Simulation summary

crystal  space group  functional  result  lab value
Al4Sb3As  P-43m, No. 215  r²SCAN and r²SCAN+rVV10  high-frequency dielectric constant 9.79; ionic dielectric constant 1.51; index of refraction (n) 3.13; optical anisotropy Δn 0.000; sub-bandgap reflectance 0.266; electronic polarizability 39.1 Å³ per formula unit  -
Sn2Nb2O7  C2/m, No. 12  r2SCAN meta-GGA  high-frequency dielectric constant 5.75; ionic dielectric constant 41.0; index of refraction (n) 2.40; optical anisotropy Δn 0.105; sub-bandgap reflectance 0.169; electronic polarizability 23.0 Å³ per formula unit  -
Cd3SeS2  Fdd2, No. 43  HSE06 hybrid DFT  high-frequency dielectric constant 5.47; index of refraction (n) 2.34; optical anisotropy Δn 0.002; sub-bandgap reflectance 0.161; electronic polarizability 22.4 Å³ per formula unit  -
PdP2O6  Pmna, No. 53  r2SCAN meta-GGA  high-frequency dielectric constant 3.03; ionic dielectric constant 1.74; index of refraction (n) 1.74; optical anisotropy Δn 0.240; sub-bandgap reflectance 0.073; electronic polarizability 11.8 Å³ per formula unit  -
As2Se3  R-3m  r²SCAN and r²SCAN+rVV10  high-frequency dielectric constant 27.8; index of refraction (n) 5.27; optical anisotropy Δn 1.914; sub-bandgap reflectance 0.464; electronic polarizability 24.8 Å³ per formula unit; highest polar longitudinal optical phonon frequency 237 cm⁻¹  As2Se3 (amorphous, vitreous): refractive index 2.77 (at 8000 nm, interference fringes); As2Se3 (phase not stated): electronic permittivity 8.8 (along c, 300 K)
CsXeF7  P213, No. 198  HSE06 hybrid DFT  high-frequency dielectric constant 2.41; index of refraction (n) 1.55; optical anisotropy Δn 0.000; sub-bandgap reflectance 0.047; electronic polarizability 11.8 Å³ per formula unit  -
PrHo3S6  P21/m, No. 11  r2SCAN meta-GGA  high-frequency dielectric constant 6.35; ionic dielectric constant 9.21; index of refraction (n) 2.52; optical anisotropy Δn 0.041; sub-bandgap reflectance 0.187; electronic polarizability 36.0 Å³ per formula unit  -
LiSrBO3  P21/c  r2SCAN meta-GGA  high-frequency dielectric constant 2.80; ionic dielectric constant 5.65; index of refraction (n) 1.67; optical anisotropy Δn 0.080; sub-bandgap reflectance 0.063; electronic polarizability 6.27 Å³ per formula unit  -